Ag_Zn-Ga_Zn in wurtzite zinc monoxide (charge +1, spin 1/2, about C1 symmetry, nucleus: Zn with 4 O at 1.96 to 1.99 Å, 3.08 Å from the atom with the most spin) was studied in HSE06, where its ⁶⁷Zn quadrupolar coupling constant C_Q equals 7.06 MHz, its quadrupolar asymmetry parameter η_Q equals 0.89, its local spin population from Voronoi analysis equals 0.004 electrons, its s contribution to the site's PAW-sphere spin magnetisation equals -0.001 electrons, its atomic p spin population ρ_p (PAW sphere) equals -0.001 electrons and its integrated d spin density inside the atomic PAW sphere equals 0.005 electrons.